Calculated properties

With LAK on r2SCAN geometries, we obtain for a Zn atom (bonded to 4 O at 1.97 to 2.05 Å) in low-density amorphous InGaZnO4 (5.53 g/cm³) (non-defective cell, melt-quench realization 5) (remark: such values missed their lab check; a learned potential made the glass) a quadrupole coupling C_Q of ⁶⁷Zn of -17.4 MHz.